First-principles data

Within r2SCAN, As₂Pd₈Se in C2/m is found to have a CIE L* of 76, an a* (CIELAB colour) of 2, a b* of 1 and a CIE 1976 a,b chroma of 2.
Within r2SCAN, Au₂Mg₃Pd₂ in C2/m is found to have a CIE L* of 83, an a* (CIELAB colour) of 4, a b* of 8 and a CIE 1976 a,b chroma of 9.
Al₄Mn₅Ti in P4/mmm was studied in r2SCAN, where its CIE L* equals 76, its a* (CIELAB colour) equals 1, its b* equals 4 and its CIE 1976 a,b chroma equals 5.
Cu₃LuPt₂ in R3m was studied in r2SCAN, where its CIE L* equals 83, its a* (CIELAB colour) equals -4, its b* equals 8 and its CIE 1976 a,b chroma equals 9.
Pt5AlP in P4/mmm was studied in r2SCAN, where its CIE L* equals 82, its a* (CIELAB colour) equals 1, its b* equals 0.00 and its CIE 1976 a,b chroma equals 1.
Within r2SCAN, Au₃Ga₅Y₂ in P4̄m2 is found to have a CIE L* of 79, an a* (CIELAB colour) of -2, a b* of 4 and a CIE 1976 a,b chroma of 5.
Sc3ZrRh4 in R-3m was studied in r2SCAN, where its CIE L* equals 70, its a* (CIELAB colour) equals 7, its b* equals 11 and its CIE 1976 a,b chroma equals 13.
Within r2SCAN, CuSiTa₂ in Amm2 is found to have a CIE L* of 76, an a* (CIELAB colour) of 2, a b* of 5 and a CIE 1976 a,b chroma of 5.
Within r2SCAN, Mg2Rh3As in R-3m is found to have a CIE L* of 84, an a* (CIELAB colour) of -3, a b* of 5 and a CIE 1976 a,b chroma of 5.
Within r2SCAN, CaPt4In in F-43m is found to have a CIE L* of 81, an a* (CIELAB colour) of 3, a b* of -6 and a CIE 1976 a,b chroma of 6.
Within r2SCAN, AlHf₂Mo in P4/mmm is found to have a CIE L* of 75, an a* (CIELAB colour) of -1, a b* of -5 and a CIE 1976 a,b chroma of 5.
La2AlSn2 in C2/m was studied in r2SCAN, where its CIE L* equals 75, its a* (CIELAB colour) equals 3, its b* equals 0.00 and its CIE 1976 a,b chroma equals 3.
Ag₂Ga₇Sr₃ in R3̄m was studied in r2SCAN, where its CIE L* equals 85, its a* (CIELAB colour) equals 0.00, its b* equals 4 and its CIE 1976 a,b chroma equals 4.
Within r2SCAN+rVV10, BiCdNa in P6₃mc is found to have a CIE L* of 77, an a* (CIELAB colour) of 0.00, a b* of -4 and a CIE 1976 a,b chroma of 5.
Within r2SCAN, Mn2Fe3 in P4/mmm is found to have a CIE L* of 83, an a* (CIELAB colour) of -3, a b* of 3 and a CIE 1976 a,b chroma of 4.
Within r2SCAN, Hf₃Rh₄Y in R3̄m is found to have a CIE L* of 76, an a* (CIELAB colour) of 0.00, a b* of 10 and a CIE 1976 a,b chroma of 10.